Calculated properties

Compound & Symmetry & System & Functional & Remark & Result \\
\hline
cubic lutetium dihydride & - & (110) surface, 3.5 Å thick film & revPBE+D3(BJ) & - & N(E) within ~0.2 eV of E$_F$ 0.287 states/eV per atom \\
NiBaS$_2$ & P4/nmm, tetragonal & (100) surface, 6.6 Å thick film & r2SCAN & - & N(E) within ~0.2 eV of E$_F$ 0.749 states/eV per atom \\
GaInTe$_2$ & R$\bar{3}$m, rhombohedral & - & PBE & - & N(E) within ~0.2 eV of E$_F$ 0.407 states/eV per atom; Fermi-surface average of v$_F$ 9.587 10⁵ m/s \\
B2 ZrRu & Pm$\bar{3}$m, cubic & (110) surface, 6.9 Å thick film & PBE & - & N(E) within ~0.2 eV of E$_F$ 0.816 states/eV per atom \\
antimony arsenide & R3m, rhombohedral & - & PBEsol+D3(BJ) & - & N(E) within ~0.2 eV of E$_F$ 0.093 states/eV per atom \\
Al & Fm-3m & (001) surface, 4.0 Å film & PBE & doubtful: the k-mesh, or the interpolation on it, may be too coarse & N(E) within ~0.2 eV of E$_F$ 0.427 states/eV per atom \\
Sn$_2$Ag & Fm$\bar{3}$m, cubic & (111) surface, 15.7 Å thick film & optB86b-vdW & doubtful & N(E) within ~0.2 eV of E$_F$ 0.597 states/eV per atom \\
Ti3In & - & (0001) film, about 7 Å thick, with Sn for the outermost In & PBEsol & - & N(E) within ~0.2 eV of E$_F$ 1.334 states/eV per atom; spin polarisation of the electronic states near the Fermi level -4.86 %; max. atomic spin moment m$_s$ 0.701 μB \\
Li2AgGe & Fm-3m & (110) surface, 4.4 Å film & r2SCAN & - & N(E) within ~0.2 eV of E$_F$ 0.445 states/eV per atom \\
CuNi & Pm$\bar{3}$m, cubic & - & PBE & doubtful & N(E) within ~0.2 eV of E$_F$ 1.238 states/eV per atom; spin polarisation of the electronic states near the Fermi level -28.81 % \\
palladium & Fm$\bar{3}$m, cubic & (001) surface, 17.6 Å thick film & r2SCAN & - & N(E) within ~0.2 eV of E$_F$ 2.011 states/eV per atom \\
Pt2Si & I4/mmm & (100) surface, 4.0 Å film & PBE & - & N(E) within ~0.2 eV of E$_F$ 0.437 states/eV per atom \\
rock-salt TaC & Fm-3m & (110) surface, 11.0 Å film & RPBE & - & N(E) within ~0.2 eV of E$_F$ 0.362 states/eV per atom \\
Sn$_4$Cu$_3$Au & C2/m, monoclinic & (010) surface, 6.3 Å thick film & r2SCAN & - & N(E) within ~0.2 eV of E$_F$ 0.461 states/eV per atom \\
MnNi2Al & Fm-3m & (110) surface, 6.1 Å film & PBEsol & - & N(E) within ~0.2 eV of E$_F$ 0.626 states/eV per atom; spin polarisation of the electronic states near the Fermi level -21.69 %; max. atomic spin moment m$_s$ 3.556 μB \\
MgMnGe & P4/nmm & (001) surface, 6.4 Å film & PBEsol & - & N(E) within ~0.2 eV of E$_F$ 0.669 states/eV per atom; max. atomic spin moment m$_s$ 2.249 μB \\
SnMo$_3$ & P6$_3$/mmc, hexagonal & (0001) surface, 7.0 Å thick film & PBEsol & - & N(E) within ~0.2 eV of E$_F$ 0.634 states/eV per atom \\
CuCo & C2/m, monoclinic & (100) surface, 8.2 Å thick film & PBEsol & - & N(E) within ~0.2 eV of E$_F$ 0.973 states/eV per atom; spin polarisation of the electronic states near the Fermi level -68.20 %; max. atomic spin moment m$_s$ 1.711 μB \\
GaAuPAs & R3m, rhombohedral & - & PBEsol & - & N(E) within ~0.2 eV of E$_F$ 0.399 states/eV per atom; Fermi-surface average of v$_F$ 6.202 10⁵ m/s \\
NiPtGe$_2$ & Pmc2$_1$, orthorhombic & - & r2SCAN & - & N(E) within ~0.2 eV of E$_F$ 0.262 states/eV per atom \\
LaMnSi2 & Cmcm & (001) surface, 8.0 Å film & PBEsol & - & N(E) within ~0.2 eV of E$_F$ 0.626 states/eV per atom; spin polarisation of the electronic states near the Fermi level -13.78 %; max. atomic spin moment m$_s$ 2.616 μB \\
delta-titanium nitride & - & - & LDA & - & N(E) within ~0.2 eV of E$_F$ 0.389 states/eV per atom; Fermi-surface average of v$_F$ 7.495 10⁵ m/s \\
Al$_2$NiCo & - & film with its surfaces parallel to the (110) planes, ≈8 Å thick, Al → In substitution at the outermost Al sites & BLYP & - & N(E) within ~0.2 eV of E$_F$ 0.588 states/eV per atom \\
molybdenum diphosphide & C2/m, monoclinic & - & LDA & - & N(E) within ~0.2 eV of E$_F$ 0.242 states/eV per atom \\